{"formula": "Y₂Ni₂Ir₅", "sg": "R-3m", "xc": "r2SCAN meta-GGA", "calculated band gap Eg [eV]": 0.00}
{"formula": "AlAsSe₃", "sg": "C2/m", "xc": "HSE06 hybrid DFT", "calculated minimum direct band gap [eV]": 1.51, "calculated band gap with SOC [eV]": 1.51}